Simulation summary

Compound  Symmetry  Functional  Calculated band gap [eV]
NV8  P42/mnm, No. 136  SOGGA  0.0